Gd$_{2}$CCl [R-3m] | DFT-r2SCAN | Gd magnetic moment: 7.02 μB | C magnetic moment: -0.20 μB
NaAlSiS4 [Cmcm] | DFT-r2SCAN | electron DOS mass m$_{de}$: 0.66 m0 | effective density of states for electrons at T = 300 K: 1.4e+19 per cm³ | energy of the next conduction band above the lowest one: 0.46 eV | hole effective mass: 1.4 m0 | density of states effective mass of holes: 6.4 m0 | valence-band effective DOS at 300 K: 4.1e+20 per cm³
TaUB$_{4}$ [P6/mmm] | DFT-r2SCAN | volume per atom: 10 Å^3/atom
PaCeK$_{2}$S$_{4}$ [P2/m] | DFT-HSE06 | theoretical band gap E$_{g}$: 0.0 eV